DFT results

Calculations on tetragonal yttrium dicarbide (+5.4% [100]/[001] shear strain) with r2SCAN yield a nearest-neighbor distance averaged over all atoms of 1.678 Å, a minimum distance from Y to its nearest neighbors of 2.447 Å and a distance from yttrium to the furthest atom in its first coordination sphere of 2.711 Å.
With HSE06, we obtain for AgGaO2 (Pna21) (+5.4% shear strain between [001] and [010]) a nearest-neighbor distance averaged over all atoms of 1.968 Å, a minimum distance from O to its nearest neighbors of 1.833 Å and a distance from oxygen to the furthest atom in its first coordination sphere of 1.852 Å.
Calculations on orthorhombic Zn6Hg2S6TeSe (Imm2) ((001) plane strained biaxially by +1.6%, remaining dimensions unchanged) with HSE06 yield a nearest-neighbor distance averaged over all atoms of 2.420 Å, a minimum distance from Te to its nearest neighbors of 2.617 Å and a distance from tellurium to the furthest atom in its first coordination sphere of 2.628 Å.
Calculations on NbMoSe4 (P-3m1) (-3% uniaxial strain along [11-20], other dimensions held) with r2SCAN+D3(BJ) yield a nearest-neighbor distance averaged over all atoms of 2.544 Å, a minimum distance from Mo to its nearest neighbors of 2.523 Å and a distance from molybdenum to the furthest atom in its first coordination sphere of 2.545 Å.
With PBEsol, we obtain for orthorhombic Co4RhNiAl6 (Imm2) ([001] axis strained by +1%, remaining dimensions unchanged) a nearest-neighbor distance averaged over all atoms of 2.460 Å, a minimum distance from Rh to its nearest neighbors of 2.504 Å and a distance from rhodium to the furthest atom in its first coordination sphere of 2.884 Å.
Calculations on monoclinic Au2ZnSiS3Te (Cm) (with the lattice vectors of Au2CdSiS3Te) with PBEsol yield a nearest-neighbor distance averaged over all atoms of 2.312 Å and a ⟨dNN⟩ (Zn site, 6-fold coordination) of 2.708 Å.
Calculations on orthorhombic KNaTa2O6 (Amm2) ((100) in-plane biaxial strain of +1.5%) with PBEsol (remark: doubtful) yield a nearest-neighbor distance averaged over all atoms of 2.091 Å.
With HSE06, we obtain for CaZnSiGeN4 (I-4) (+2% biaxial strain in the (001) plane, other dimensions held) a nearest-neighbor distance averaged over all atoms of 1.910 Å, a minimum distance from Zn to its nearest neighbors of 2.208 Å and a distance from zinc to the furthest atom in its first coordination sphere of 2.208 Å.
With HSE06+D3, we obtain for monoclinic C4H10Cl2N10Zn (C2/c) ((001) plane strained biaxially by +3.6%, remaining dimensions unchanged) a nearest-neighbor distance averaged over all atoms of 1.248 Å, a minimum distance from Cl to its nearest neighbors of 2.280 Å and a distance from chlorine to the furthest atom in its first coordination sphere of 2.723 Å.
With r2SCAN, we obtain for tetragonal WRu2Ni3Al4 (P4mm) ([110] axis strained by +3%, remaining dimensions unchanged) a nearest-neighbor distance averaged over all atoms of 2.518 Å, a minimum distance from Ni to its nearest neighbors of 2.472 Å and a distance from nickel to the furthest atom in its first coordination sphere of 2.974 Å.
Calculations on monoclinic ordered Bi2S1.5Te1.5 (Cm) ((0001) plane strained biaxially by +3%, remaining dimensions unchanged) with r2SCAN+D3(BJ) yield a nearest-neighbor distance averaged over all atoms of 2.990 Å, a minimum distance from Te to its nearest neighbors of 3.043 Å and a distance from tellurium to the furthest atom in its first coordination sphere of 3.052 Å.
Calculations on monoclinic Sn4Si7C (Pm) ((010) plane strained biaxially by +2%, remaining dimensions unchanged) with r2SCAN yield a nearest-neighbor distance averaged over all atoms of 2.350 Å, a minimum distance from C to its nearest neighbors of 1.943 Å and a distance from carbon to the furthest atom in its first coordination sphere of 1.943 Å.
Calculations on hexagonal Zr5Ge3 (P6_3/mcm) ((0001) plane strained biaxially by +2%, remaining dimensions unchanged) with r2SCAN yield a nearest-neighbor distance averaged over all atoms of 2.804 Å, a minimum distance from Zr to its nearest neighbors of 2.803 Å and a distance from zirconium to the furthest atom in its first coordination sphere of 3.663 Å.
With r2SCAN, we obtain for In2Al4As5Sb (P3m1) (on the lattice of In2Al4P5Sb) a nearest-neighbor distance averaged over all atoms of 2.438 Å and a ⟨dNN⟩ (As site, 4-fold coordination) of 2.464 Å.
Calculations on trigonal PdTe2O6F2 (P-3) with r2SCAN+rVV10 (remark: doubtful: two programs disagree under rev-vdW-DF2) yield a nearest-neighbor distance averaged over all atoms of 1.979 Å and a ⟨dNN⟩ (Pd site, 6-fold coordination) of 2.020 Å.
Calculations on cubic SrTlO3 (Pm-3m) (with the lattice vectors of BaTlO3) with r2SCAN yield a nearest-neighbor distance averaged over all atoms of 2.325 Å and a ⟨dNN⟩ (Sr site, 12-fold coordination) of 3.036 Å.
Calculations on Ir7Sn (Fm-3m) (on the lattice of Ir7Al) with r2SCAN yield a nearest-neighbor distance averaged over all atoms of 2.716 Å and a ⟨dNN⟩ (Sn site, 12-fold coordination) of 2.716 Å.
Calculations on cubic CoPt3 (Pm-3m) (UUDD spin arrangement) with PBEsol yield a nearest-neighbor distance averaged over all atoms of 2.707 Å.
Calculations on A15 Nb3Si (Pm-3n) ((001) plane strained biaxially by -2.25%, remaining dimensions unchanged) with r2SCAN yield a nearest-neighbor distance averaged over all atoms of 2.561 Å, a minimum distance from Nb to its nearest neighbors of 2.451 Å and a distance from niobium to the furthest atom in its first coordination sphere of 3.113 Å.
Calculations on PdSn4 (Ccce) (+3% uniaxial strain along [100], other dimensions held) with r2SCAN yield a nearest-neighbor distance averaged over all atoms of 2.830 Å, a minimum distance from Pd to its nearest neighbors of 2.830 Å and a distance from palladium to the furthest atom in its first coordination sphere of 2.835 Å.
With PBEsol, we obtain for orthorhombic Co4Ni (Immm) ((100) plane strained biaxially by +2%, remaining dimensions unchanged) a nearest-neighbor distance averaged over all atoms of 2.436 Å, a minimum distance from Ni to its nearest neighbors of 2.436 Å and a distance from nickel to the furthest atom in its first coordination sphere of 2.498 Å.
With PBEsol, we obtain for PtPd3Ni4 (I4/mmm) (+3% biaxial strain in the (001) plane, other dimensions held) a nearest-neighbor distance averaged over all atoms of 2.630 Å, a minimum distance from Pd to its nearest neighbors of 2.628 Å and a distance from palladium to the furthest atom in its first coordination sphere of 2.746 Å.
Calculations on rhombohedral Cs4CdSc2Cl12 (R-3m) (+3.38% [11-20]/[1-100] shear strain) with HSE06 yield a nearest-neighbor distance averaged over all atoms of 2.737 Å, a minimum distance from Cs to its nearest neighbors of 3.538 Å and a distance from cesium to the furthest atom in its first coordination sphere of 3.989 Å.
With HSE06, we obtain for monoclinic PbTiGeO5 (C2/c) (with the lattice vectors of CaTiGeO5) a nearest-neighbor distance averaged over all atoms of 1.847 Å and a ⟨dNN⟩ (Pb site, 7-fold coordination) of 2.521 Å.